First-principles data

* Ag2Cu (P4/nmm), (001) surface, 11.1 Å film: DFT (LDA) (remark: doubtful: it includes the strain energy of another functional's geometry) specific surface energy 1.28 J m⁻²
* SrPt2InSb (P2_1/m): r²SCAN+SOC (remark: doubtful: it includes the strain energy of another functional's geometry) formation enthalpy -0.84 eV atom⁻¹